First-principles data

r2SCAN+rVV10 predicts that a neutral vacancy on the K sublattice in ordered Cs1.5K0.5S in P-4m2 (24-atom cell, from the pure elements) has a defect formation enthalpy ΔHf of 2.82 eV.

TM gives a neutral vacancy on the Sb sublattice (next to 1 Al and 3 Ga) in InGa3AlSb5 in P1 (30-atom cell, from the pure elements) (remark: doubtful: it includes the strain energy of another functional's geometry) a defect formation enthalpy ΔHf of 3.01 eV.

HSE06 gives a neutral vacancy on the Al sublattice (9-fold site) in La3Al2I2 in P-1 (28-atom cell, from the pure elements) (remark: doubtful: it includes the strain energy of another functional's geometry) a defect formation enthalpy ΔHf of 2.82 eV.

BEEF-vdW gives a neutral P-on-Ga antisite (site 2 of 7) in Ga7P6As in R3m (42-atom cell, from the pure elements) (remark: doubtful: it includes the strain energy of another functional's geometry) a defect formation enthalpy ΔHf of 2.93 eV.

r2SCAN+D3(BJ) gives a neutral vacancy on the S sublattice (site 7 of 10) in TiSn3NbS10 in P3m1 (45-atom cell, from the pure elements) a defect formation enthalpy ΔHf of 2.05 eV.

r2SCAN+rVV10 predicts that neutral interstitial Si in Hf2ZrNi4Si4 in C2/m (33-atom cell, from the pure elements) (remark: doubtful: it includes the strain energy of another functional's geometry) has a defect formation enthalpy ΔHf of 2.77 eV.

SevenNet-0 (machine-learned potential) gives a neutral Cu vacancy in Cu2PtC6N8H6 in P-3m1 (69-atom cell, from the pure elements) (remark: doubtful: it includes the strain energy of another functional's geometry) a defect formation enthalpy ΔHf of 1.63 eV.

r2SCAN gives a neutral vacancy on the Si sublattice (site 1 of 7) in ordered Ge0.125Si0.875 in C2/m (48-atom cell, Ge-rich) (remark: doubtful: it includes the strain energy of another functional's geometry) a defect formation enthalpy ΔHf of 4.06 eV.

rev-vdW-DF2 gives a neutral Mg-on-Ag antisite (8-fold site) in Mg3Ag4Al in R-3m (32-atom cell, from the pure elements) (remark: doubtful: it includes the strain energy of another functional's geometry) a defect formation enthalpy ΔHf of 0.83 eV.

PBEsol gives a neutral Zn-on-Mg antisite in MgLa2Zn in Fm-3m (32-atom cell, from the pure elements) a defect formation enthalpy ΔHf of -0.56 eV.

HSE06 gives a neutral vacancy on the O sublattice (site 6 of 8) in Mg3Cd2Zn3O8 in P3m1 (64-atom cell, from the pure elements) a defect formation enthalpy ΔHf of 4.16 eV.

HSE06 gives a neutral N interstitial in Sc2GaAl2N5 in Imm2 (50-atom cell, from the pure elements) (remark: doubtful: it includes the strain energy of another functional's geometry) a defect formation enthalpy ΔHf of 2.16 eV.

r2SCAN+rVV10 gives a neutral Cu interstitial in SrRhO6I in P312 (27-atom cell, from the pure elements) (remark: doubtful: it includes the strain energy of another functional's geometry) a defect formation enthalpy ΔHf of 2.37 eV.

SevenNet-0 (machine-learned potential) gives a neutral vanadium-on-Ti antisite in CrTiVSe4 in P1 (35-atom cell, from the pure elements) a defect formation enthalpy ΔHf of 1.25 eV.

HSE06 predicts that a neutral vacancy on the N sublattice (site 2 of 4) in W2N3 in Cm (30-atom cell, W-rich) (remark: doubtful: it includes the strain energy of another functional's geometry) has a defect formation enthalpy ΔHf of 1.98 eV.

PBEsol+SOC predicts that a neutral vacancy on the vanadium sublattice in Zr2V3Al in R-3m (24-atom cell, from the pure elements) has a defect formation enthalpy ΔHf of 1.72 eV.

LDA gives a neutral vacancy on the In sublattice in Mg6In2N in Fm-3m (72-atom cell, from the pure elements) (remark: doubtful: it includes the strain energy of another functional's geometry) a defect formation enthalpy ΔHf of 0.83 eV.

r2SCAN+D3(BJ) gives a neutral vacancy on the Lu sublattice in Lu2AlNbO7 in Cm (33-atom cell, from the pure elements) a defect formation enthalpy ΔHf of 14.29 eV.

HSE06 predicts that a neutral vacancy on the Y sublattice in Y2FeAl4Ge2 in I4/mmm (36-atom cell, from the pure elements) (remark: doubtful: it includes the strain energy of another functional's geometry) has a defect formation enthalpy ΔHf of 3.95 eV.

r2SCAN predicts that neutral interstitial N in ordered Zr0.8Ti0.2C in R-3m (30-atom cell, from the pure elements) has a defect formation enthalpy ΔHf of 2.06 eV.

PET-OMAD-S (machine-learned potential) predicts that a neutral As-on-Au antisite in CaAuAs in P63mc (24-atom cell, from the pure elements) has a defect formation enthalpy ΔHf of 1.29 eV.

r2SCAN+rVV10 predicts that a neutral Se-on-Pt antisite (site 2 of 3) in ordered PtSe1.6Te0.4 in P-3m1 (45-atom cell, from the pure elements) (remark: doubtful: it includes the strain energy of another functional's geometry) has a defect formation enthalpy ΔHf of 1.86 eV.

PET-OMat-S (machine-learned potential) gives a neutral vacancy on the Sb sublattice (site 2 of 3) in Ga8PAs4Sb3 in R3m (48-atom cell, from the pure elements) a defect formation enthalpy ΔHf of 1.81 eV.

PET-OMat-S (machine-learned potential) predicts that neutral interstitial Sn in ordered Sn0.25Si0.75 in C2/m (32-atom cell, Si-rich) has a defect formation enthalpy ΔHf of 1.39 eV.